Calculated properties

formula & symmetry & method & result & measured \\
\hline
ZnMnSiO$_{4}$ & No. 63 & r2SCAN+U and HSE06 & clamped-ion dielectric permittivity ε(∞) 3.32; ionic permittivity 7.87; refr. index 1.82; optical anisotropy Δn 0.036; reflectivity below the band gap 0.085; electronic part of the polarisability (α$_{el}$) 7.99 Å³ per formula unit & - \\
zircon-type dysprosium vanadate & - & r²SCAN & clamped-ion dielectric permittivity ε(∞) 3.99; ionic permittivity 6.98; refr. index 2.00; optical anisotropy Δn 0.191; reflectivity below the band gap 0.111; electronic part of the polarisability (α$_{el}$) 9.48 Å³ per formula unit & - \\
La3AgSnS7 & P6_3 & r²SCAN & clamped-ion dielectric permittivity ε(∞) 6.81; ionic permittivity 9.68; refr. index 2.61; optical anisotropy Δn 0.011; reflectivity below the band gap 0.199; electronic part of the polarisability (α$_{el}$) 45.4 Å³ per formula unit & - \\
GeSi$_{2}$As$_{3}$ & No. 12 & HSE06 & clamped-ion dielectric permittivity ε(∞) 10.1; refr. index 3.17; optical anisotropy Δn 0.473; reflectivity below the band gap 0.271; electronic part of the polarisability (α$_{el}$) 24.9 Å³ per formula unit & - \\
MgZn2CrN4 & Pmn21 & r²SCAN & clamped-ion dielectric permittivity ε(∞) 7.69; ionic permittivity 7.49; refr. index 2.77; optical anisotropy Δn 0.160; reflectivity below the band gap 0.221; electronic part of the polarisability (α$_{el}$) 15.2 Å³ per formula unit & - \\
Sr2MgCrN4 & Pmmn & HSE06 & clamped-ion dielectric permittivity ε(∞) 5.26; refr. index 2.29; optical anisotropy Δn 0.141; reflectivity below the band gap 0.154; electronic part of the polarisability (α$_{el}$) 16.8 Å³ per formula unit & - \\
ErAgTe$_{2}$ & No. 113 & r2SCAN and r2SCAN+rVV10 & clamped-ion dielectric permittivity ε(∞) 9.89; ionic permittivity 7.68; refr. index 3.14; optical anisotropy Δn 0.134; reflectivity below the band gap 0.268; electronic part of the polarisability (α$_{el}$) 20.4 Å³ per formula unit & - \\
zinc-blende GeSi & - & HSE06 & clamped-ion dielectric permittivity ε(∞) 12.3; refr. index 3.51; optical anisotropy Δn 0.000; reflectivity below the band gap 0.310; electronic part of the polarisability (α$_{el}$) 8.05 Å³ per formula unit & - \\
Y$_{2}$ScSbO$_{7}$ & No. 74 & r²SCAN & clamped-ion dielectric permittivity ε(∞) 4.06; ionic permittivity 17.2; refr. index 2.02; optical anisotropy Δn 0.014; reflectivity below the band gap 0.113; electronic part of the polarisability (α$_{el}$) 16.7 Å³ per formula unit & - \\
Pb$_{2}$GeS$_{4}$ & No. 14 & HSE06 & clamped-ion dielectric permittivity ε(∞) 7.20; refr. index 2.68; optical anisotropy Δn 0.200; reflectivity below the band gap 0.209; electronic part of the polarisability (α$_{el}$) 28.7 Å³ per formula unit & - \\
BiCO$_{3}$ & No. 166 & HSE06 & clamped-ion dielectric permittivity ε(∞) 4.99; refr. index 2.23; optical anisotropy Δn 0.121; reflectivity below the band gap 0.146; electronic part of the polarisability (α$_{el}$) 9.06 Å³ per formula unit & - \\
NiSn(BO3)2 & R-3 & r2SCAN+U and HSE06 & clamped-ion dielectric permittivity ε(∞) 3.44; ionic permittivity 4.51; refr. index 1.86; optical anisotropy Δn 0.107; reflectivity below the band gap 0.090; electronic part of the polarisability (α$_{el}$) 10.1 Å³ per formula unit & - \\
EuAl$_{2}$Se$_{4}$ & No. 66 & r2SCAN+rVV10 and HSE06 & clamped-ion dielectric permittivity ε(∞) 5.34; ionic permittivity 3.56; refr. index 2.31; optical anisotropy Δn 0.127; reflectivity below the band gap 0.157; electronic part of the polarisability (α$_{el}$) 25.6 Å³ per formula unit & - \\
Ti2SnO6 & P-31m & HSE06 & clamped-ion dielectric permittivity ε(∞) 5.12; refr. index 2.26; optical anisotropy Δn 0.227; reflectivity below the band gap 0.150; electronic part of the polarisability (α$_{el}$) 13.4 Å³ per formula unit & - \\
Cs$_{2}$LiNbS$_{4}$ & No. 2 & r2SCAN and r2SCAN+rVV10 & clamped-ion dielectric permittivity ε(∞) 3.80; ionic permittivity 3.28; refr. index 1.95; optical anisotropy Δn 0.044; reflectivity below the band gap 0.103; electronic part of the polarisability (α$_{el}$) 28.0 Å³ per formula unit & - \\
BaCa$_{3}$F$_{8}$ & No. 221 & r²SCAN & clamped-ion dielectric permittivity ε(∞) 2.23; ionic permittivity 6.06; refr. index 1.49; optical anisotropy Δn 0.000; reflectivity below the band gap 0.039; electronic part of the polarisability (α$_{el}$) 12.5 Å³ per formula unit & - \\
TlScMo2O8 & P-3m1 & r²SCAN & clamped-ion dielectric permittivity ε(∞) 3.41; ionic permittivity 8.03; refr. index 1.85; optical anisotropy Δn 0.085; reflectivity below the band gap 0.088; electronic part of the polarisability (α$_{el}$) 23.1 Å³ per formula unit & - \\
Sr6NiRu2O12 & C2/m & HSE06 & clamped-ion dielectric permittivity ε(∞) 4.97; refr. index 2.23; optical anisotropy Δn 0.172; reflectivity below the band gap 0.145; electronic part of the polarisability (α$_{el}$) 39.1 Å³ per formula unit & - \\
Na$_{2}$Cd$_{3}$(P$_{2}$O$_{7}$)$_{2}$ & No. 2 & r²SCAN & clamped-ion dielectric permittivity ε(∞) 2.83; ionic permittivity 5.00; refr. index 1.68; optical anisotropy Δn 0.034; reflectivity below the band gap 0.065; electronic part of the polarisability (α$_{el}$) 25.5 Å³ per formula unit & - \\
YMgGaS$_{4}$ & No. 74 & r²SCAN & clamped-ion dielectric permittivity ε(∞) 5.91; ionic permittivity 7.28; refr. index 2.43; optical anisotropy Δn 0.010; reflectivity below the band gap 0.174; electronic part of the polarisability (α$_{el}$) 22.5 Å³ per formula unit & - \\
TlCr3S5 & C2/m & HSE06 & clamped-ion dielectric permittivity ε(∞) 8.71; refr. index 2.95; optical anisotropy Δn 0.218; reflectivity below the band gap 0.244; electronic part of the polarisability (α$_{el}$) 29.7 Å³ per formula unit & - \\
K2NiF4-type K$_{2}$MgF$_{4}$ & - & HSE06 & clamped-ion dielectric permittivity ε(∞) 1.92; refr. index 1.39; optical anisotropy Δn 0.002; reflectivity below the band gap 0.026; electronic part of the polarisability (α$_{el}$) 5.78 Å³ per formula unit & refractive index = 1.379 (at 589 nm, middle principal value) \\
CaScAlSiO$_{6}$ & No. 5 & HSE06 & clamped-ion dielectric permittivity ε(∞) 3.04; refr. index 1.74; optical anisotropy Δn 0.020; reflectivity below the band gap 0.074; electronic part of the polarisability (α$_{el}$) 11.3 Å³ per formula unit & - \\
Li$_{5}$NbO$_{5}$ & No. 12 & r²SCAN & clamped-ion dielectric permittivity ε(∞) 3.60; refr. index 1.90; optical anisotropy Δn 0.101; reflectivity below the band gap 0.096; electronic part of the polarisability (α$_{el}$) 11.8 Å³ per formula unit; maximum polar LO phonon wavenumber 822 cm^-1 & - \\
Nb2O5 & P212121 & HSE06 & clamped-ion dielectric permittivity ε(∞) 4.22; refr. index 2.05; optical anisotropy Δn 0.120; reflectivity below the band gap 0.119; electronic part of the polarisability (α$_{el}$) 12.7 Å³ per formula unit & Nb2O5 (B, C2/c): refractive index = 2.64 (at 632.8 nm) \\
Gd$_{4}$Zr$_{3}$O$_{12}$ & No. 2 & PBEsol & clamped-ion dielectric permittivity ε(∞) 4.85; ionic permittivity 15.9; refr. index 2.20; optical anisotropy Δn 0.054; reflectivity below the band gap 0.141; electronic part of the polarisability (α$_{el}$) 34.2 Å³ per formula unit & - \\
Ba$_{8}$In$_{6}$O$_{17}$ & No. 12 & HSE06 & clamped-ion dielectric permittivity ε(∞) 3.92; refr. index 1.98; optical anisotropy Δn 0.116; reflectivity below the band gap 0.108; electronic part of the polarisability (α$_{el}$) 64.8 Å³ per formula unit & - \\
ThB$_{4}$O$_{8}$ & No. 15 & r²SCAN & clamped-ion dielectric permittivity ε(∞) 3.58; ionic permittivity 9.43; refr. index 1.89; optical anisotropy Δn 0.037; reflectivity below the band gap 0.095; electronic part of the polarisability (α$_{el}$) 12.4 Å³ per formula unit & - \\
Ca$_{3}$Fe$_{2}$O$_{5}$Cl$_{2}$ & No. 139 & HSE06 & clamped-ion dielectric permittivity ε(∞) 4.15; refr. index 2.04; optical anisotropy Δn 0.092; reflectivity below the band gap 0.117; electronic part of the polarisability (α$_{el}$) 20.8 Å³ per formula unit & - \\
ZnFeSnO4 & Imma & r2SCAN+U and HSE06 & clamped-ion dielectric permittivity ε(∞) 3.92; ionic permittivity 6.24; refr. index 1.98; optical anisotropy Δn 0.058; reflectivity below the band gap 0.108; electronic part of the polarisability (α$_{el}$) 9.69 Å³ per formula unit & - \\
SrSiO$_{3}$ (strontium metasilicate) & No. 221 & HSE06 & clamped-ion dielectric permittivity ε(∞) 3.60; refr. index 1.90; optical anisotropy Δn 0.000; reflectivity below the band gap 0.096; electronic part of the polarisability (α$_{el}$) 5.42 Å³ per formula unit & SrSiO3 (monoclinic): refractive index = 1.637 (at 589 nm, larger of two listed indices) \\
BaFe$_{3}$(PO$_{4}$)$_{3}$ & No. 74 & r2SCAN+U and HSE06 & clamped-ion dielectric permittivity ε(∞) 3.20; ionic permittivity 6.38; refr. index 1.79; optical anisotropy Δn 0.058; reflectivity below the band gap 0.080; electronic part of the polarisability (α$_{el}$) 24.0 Å³ per formula unit & - \\